With HSE06, we obtain for trigonal BaNb$_{4}$O$_{15}$Sr$_{4}$ (P3m1) a mass per unit volume of 5.633 g cm⁻³, a mean nearest-neighbour distance of 2.055 Å, a cell parameter a of 5.677 Å, a cell length c of 11.61 Å, an average distance from Ba to its 12 nearest neighbors of 2.919 Å and an average distance from Sr to its 12 nearest neighbors of 2.842 Å. Calculations on monoclinic Cr$_{3}$Mn$_{2}$RbS$_{8}$ (Cm) with PBEsol yield a mass per unit volume of 4.180 g cm⁻³, a mean nearest-neighbour distance of 2.389 Å, a cell parameter a of 17.45 Å, a cell length b of 3.387 Å, a cell length c of 8.445 Å and a β (conventional cell) of 104.6 degrees. Calculations on Pb4Sn2Te3Se3 (C2/m) with HSE06 yield a mass per unit volume of 7.500 g cm⁻³, a mean nearest-neighbour distance of 3.108 Å, a cell parameter a of 23.13 Å, a cell length b of 4.452 Å, a cell length c of 7.680 Å and a β (conventional cell) of 109.3 degrees. With r²SCAN, we obtain for orthorhombic AgCu$_{3}$V$_{6}$ (Amm2) a mass per unit volume of 7.625 g cm⁻³, a mean nearest-neighbour distance of 2.546 Å, a cell parameter a of 4.302 Å, a cell length b of 4.301 Å, a cell length c of 14.22 Å and an average distance from Cu to its 14 nearest neighbors of 2.756 Å. Calculations on rhombohedral GaIn$_{3}$O$_{8}$Pb$_{2}$ (R-3m) with HSE06 yield a mass per unit volume of 7.863 g cm⁻³, a mean nearest-neighbour distance of 2.122 Å, a cell parameter a of 6.777 Å, a cell length c of 15.23 Å, an average distance from In to its 6 nearest neighbors of 2.211 Å and an average distance from Ga to its 6 nearest neighbors of 2.029 Å. With r²SCAN, we obtain for tetragonal Ba$_{4}$Ge$_{3}$Mg$_{4}$Pb (I4mm) a mass per unit volume of 4.915 g cm⁻³, a mean nearest-neighbour distance of 3.083 Å, a cell parameter a of 6.731 Å, a cell length c of 15.98 Å, an average distance from Pb to its 4 nearest neighbors of 3.002 Å and an average distance from Ge to its 4 nearest neighbors of 2.862 Å. Calculations on triclinic Nb$_{2}$Pt$_{2}$S$_{4}$SeTe$_{3}$ (P1) with r2SCAN+D3(BJ) yield a mass per unit volume of 7.251 g cm⁻³, a mean nearest-neighbour distance of 2.470 Å, a cell parameter a of 6.990 Å, a cell length b of 7.011 Å, a cell length c of 7.145 Å and an average distance from Se to its 3 nearest neighbors of 2.614 Å. Calculations on monoclinic AgNi$_{4}$PtRh$_{3}$ (Cm) with r²SCAN yield a mass per unit volume of 11.88 g cm⁻³, a mean nearest-neighbour distance of 2.558 Å, a cell parameter a of 11.29 Å, a cell length b of 3.691 Å, a cell length c of 7.993 Å and a β (conventional cell) of 134.7 degrees. Calculations on triclinic As$_{4}$Ca$_{3}$Hg$_{4}$Mg (P1) with PBEsol yield a mass per unit volume of 7.055 g cm⁻³, a mean nearest-neighbour distance of 2.756 Å, a cell parameter a of 5.466 Å, a cell length b of 8.056 Å, a cell length c of 8.060 Å and an average distance from Ca to its 9 nearest neighbors of 3.156 Å. With r²SCAN, we obtain for orthorhombic Cu$_{3}$MgO$_{4}$ (Cmmm) a mass per unit volume of 5.962 g cm⁻³, a mean nearest-neighbour distance of 1.996 Å, a cell parameter a of 5.620 Å and a cell length c of 2.832 Å. With r²SCAN, we obtain for monoclinic HfO$_{11}$Sr$_{4}$Ti$_{3}$ (Pm) a mass per unit volume of 5.626 g cm⁻³, a mean nearest-neighbour distance of 2.082 Å, a cell parameter a of 5.611 Å, a cell length b of 5.596 Å, a cell length c of 7.977 Å and a β (conventional cell) of 90.02 degrees. With r²SCAN, we obtain for monoclinic FeSb$_{3}$Se$_{2}$Te$_{2}$Y$_{8}$ (C2/m) a mass per unit volume of 5.798 g cm⁻³, a mean nearest-neighbour distance of 2.899 Å, a cell parameter a of 14.78 Å, a cell length b of 8.495 Å, a cell length c of 8.604 Å and a β (conventional cell) of 125.0 degrees.